Calculated properties

hexagonal close-packed Ag, (0001)-plane biaxial strain: -2%
functional: DFT-LDA
remark: doubtful
E(ε) − E(0): 10.64 meV per atom